Calculated properties

When the C<sub>N</sub>–B<sub>Al</sub> center in wurtzite AlN (charge +2, spin 1/2, about Cs symmetry, nucleus: N with 4 Al at 1.86 to 1.93 Å, 3.32 Å from the atom with the most spin, mean of 2 alike) is calculated with HSE, the ¹⁴N A-tensor eigenvalue of smallest magnitude is 2.81 MHz, the ¹⁴N principal hyperfine coupling constant (middle by magnitude) is 2.84 MHz, the principal ¹⁴N hyperfine coupling constant of largest magnitude is 6.94 MHz and the part of the ¹⁴N hyperfine constant a<sub>iso</sub> due to core-electron spin polarization is -1.20 MHz.
We ran HSE on the F<sub>i</sub>–Be<sub>Ga</sub> center in alpha-GaN (charge -1, spin 1/2, about Cs symmetry, nucleus: N with 4 Ga at 1.92 to 1.97 Å, 2.75 Å from the atom with the most spin, mean of 2 alike) and found that its ¹⁴N A-tensor eigenvalue of smallest magnitude is 1.56 MHz, its ¹⁴N principal hyperfine coupling constant (middle by magnitude) is 1.69 MHz, its principal ¹⁴N hyperfine coupling constant of largest magnitude is 5.22 MHz and its part of the ¹⁴N hyperfine constant a<sub>iso</sub> due to core-electron spin polarization is -0.89 MHz.